Calculations on Sn₃S₂SeTe₃ [R3, No. 146] with rVV10 yield an enthalpy of formation of -0.2 eV atom⁻¹.
Calculations on SrNiCuSi [P63mc] with PET-OMat-S (machine-learned potential) yield an enthalpy of formation of -0.4 eV atom⁻¹.